Simulation summary

## Ti(CH3CH(CH3)O)2 adsorbed on Si/Ti-terminated Ti5Si3(0001)
RPBE//rev-vdW-DF2 results
remark: the same calculation in rev-vdW-DF2 missed its lab check; its magnetic state may differ from rev-vdW-DF2's; the program warned about an electronic state
formation energy referenced to solid Ti and gas-phase CH₄, H₂O and H₂: 2.15 eV

## x = 1.75 composition of a-SiOₓ modeled by Si₄₀O₇₀, one H2O molecule, min.-energy site, 1 cell, d(center–nearest atom) = 2.5 Å in pristine glass, min. contact d(H···O) = 1.88 Å
r2SCAN+rVV10 results
remark: not checked against measurements; the glass is a bond-switching model
E_sol (vs. free gas, < 0 if bound): -0.61 eV
ΔZPE of dissolution: 0.10 eV

## TaBr₅* → TaBr₄* + Br* on the Al-terminated Al₃Ta(110) surface
harmonic transition-state theory on rev-vdW-DF2 results
remark: this method missed its lab check on barriers; the program warned about an electronic state
200 °C forward rate constant, log10(k/s⁻¹): 11.0
300 °C forward rate constant, log10(k/s⁻¹): 11.2
400 °C forward rate constant, log10(k/s⁻¹): 11.4
log10 of the reverse rate coefficient in s⁻¹ per surface site at 300 °C, for unit coverages of the reacting species: 0.4
log10 of the reactive sticking probability at 300 °C: 0.0

## freestanding ZrO₂ membrane with (-111) faces and 3 cation layers, derived from the monoclinic P21/c polymorph, in-plane lattice: relaxed, reference area: as cut, surfaces: bare
r2SCAN+rVV10 results
remark: not checked against measurements
surface formation energy (mean of both faces): 1.31 J m-2
E_rel (reference: bulk monoclinic P21/c): 605.9 meV per cation
size of the vacuum-level shift from one face to the other: 0.00 eV

## cubic Ir (No. 225), under [110] uniaxial tensile stress
r²SCAN results
E_strain at tensile strain ε = 1%: 2.6 meV atom⁻¹
E_strain at tensile strain ε = 2.5%: 15.4 meV atom⁻¹
E_strain at tensile strain ε = 5%: 55.7 meV atom⁻¹
E_strain at tensile strain ε = 7.5%: 111.9 meV atom⁻¹

## α-quartz SiO₂(0001) with a geminal silanol density of 9.7 × 10^14 OH/cm², etch step (*O)2SiF(OH) + HF(g) → (*O)SiF2(OH) + *OH (HF breaking the Si-O back bond), 1.44 nm² surface cell
transition-state theory on ωB97M-V//r2SCAN+rVV10 with a CCSD(T) cluster correction results
remark: r2SCAN+rVV10 missed its lab check on barriers
log10 of the reaction rate per free site (s⁻¹) from the gas at 1 Torr and 25 °C: -20.0
log10 of the reaction rate per free site (s⁻¹) from the gas at 1 Torr and 250 °C: -10.4
log10 of the reaction rate per free site (s⁻¹) from the gas at 1 Torr and 600 °C: -5.2
log10 of the kinetic constant in s⁻¹ for the adsorbed molecule passing over the barrier at 25 °C: -16.9
log10 of the kinetic constant in s⁻¹ for the adsorbed molecule passing over the barrier at 250 °C: -4.3
log10 of the kinetic constant in s⁻¹ for the adsorbed molecule passing over the barrier at 600 °C: 2.4

## the gas-phase ion-pair formation e⁻ + ScMe2(OH) → ScMe(OH)⁺ + CH3⁻ + e⁻
r2SCAN-D4//ωB97X-D3(BJ) results
remark: not checked against measurements
thermodynamic threshold (T = 0 K): 8.76 eV

## LaRuSi2 (P21/m), r2SCAN structure, axes b < a < c
r2SCAN + SOC + Boltzmann transport with a constant mean free path results
remark: the same calculation in r2SCAN missed its lab check; a component's sign depends on the scattering that is assumed
direction-averaged ordinary low-field Hall coefficient RH at 295 K (negative for electrons): 2.09 ×10⁻¹⁰ m³/C

## bare Cu2O(111), surface Cu atom (bonded to O; 2.8 Å below the adsorbate-free surface's top heavy atom) beside the adsorbed product of the step HfCl4 → HfCl3* + Cl*, coverage 0.81 per nm²
r2SCAN ΔSCF on r2SCAN+rVV10 geometries results
remark: its lab check passed, but had no case like this; another termination may be more stable; the surface is metastable, as it has a lower form; the product may have lower forms; less sure for a transition metal in a compound
Cu 2p3/2 initial-state shift vs. the substrate line: -0.05 eV

## H-transfer step from adsorbed CHC to the Ru(10-15) surface, CHC* → C2* + H*
rev-vdW-DF2 results
remark: this method missed its lab check
forward barrier Ea,fwd, referenced to the adsorbed reactant: 0.74 eV

## ZB InP, substitutional tantalum impurity at the indium site, charge state 0, 2 unpaired spins, defect concentration 1e20 cm⁻³
HSE06 (partly with r2SCAN force constants) + T-matrix and Boltzmann transport results
remark: the same calculation in r2SCAN missed its lab check; leaves out scattering by the defect's spin or reorientation; from a small supercell, whose images affect the defect strongly
lattice thermal conductivity κL at 300 K in the mass-only approximation for defect scattering: 38.2 W/m·K
κL (300 K, defect IFC perturbation only): 47.3 W/m·K

## Si(100)(2×1) with 0.5 ML OH and 0.5 ML H paired on each dimer, with OH confined to one side of the row, C atom (in C7H6O; bonded to 3 C) of reacted benzaldehyde (inserted into a surface Si-Si bond), surface concentration Γ = 0.85 nm⁻²
HSE06 ΔSCF on r2SCAN+rVV10 geometries results
remark: not checked against measurements; other products may be lower
core-level C 1s binding-energy shift (relative to C bonded to 3 C in gaseous benzaldehyde): -1.67 eV

## cubic Rh (No. 225), self-supporting film (orientation (111), thickness 1.1 nm), 5 layers of atoms, upper face decorated with ordered chlorine adatoms (8 nm⁻²), J ∥ [1-21], T = 300 K
PBEsol on rescaled r2SCAN geometries results
remark: not checked against measurements; the adsorbed atoms are so close that they probably repel and overlap; for the clean film: functionals differ widely on its moments
G_bal/G_bal,clean along the same crystal direction: 0.842

## amorphous InGaZnO₄ generated with a cooling rate of 270 K/ps, Ga atom (bonded to 4 O; 2.73 Å from the defect) at an O vacancy (charge +2; the missing O was bonded to 1 In, 1 Ga and 2 Zn; nearest metals Zn at 1.6 Å, In at 2.3 Å, Zn at 2.3 Å, Ga at 2.7 Å and In at 3.4 Å)
LAK on r2SCAN geometries results
remark: such values missed their lab check; a learned potential made the glass
C_Q (e²qQ/h) of ⁷¹Ga: -21.2 MHz

## *Mo(NH₂)Cl₃ → *MoCl₃ + *NH₂ on β-Mo₂N(001) (Mo/N-terminated)
harmonic transition-state theory on rev-vdW-DF2 results
remark: this method missed its lab check on barriers
200 °C forward rate constant, log10(k/s⁻¹): 1.5
300 °C forward rate constant, log10(k/s⁻¹): 3.5
400 °C forward rate constant, log10(k/s⁻¹): 4.9
log10 of the reverse rate coefficient in s⁻¹ per surface site at 300 °C, for unit coverages of the reacting species: 8.7

## gas-phase reaction P(nPr)3 → PH(nPr)2 + propene
transition-state theory on ωB97M(2)//PBE0-D3(BJ) results
remark: not checked against measurements
lg(k∞/s⁻¹) at T = 200 °C: -20.1
lg(k∞/s⁻¹) at T = 300 °C: -14.1
lg(k∞/s⁻¹) at T = 400 °C: -9.9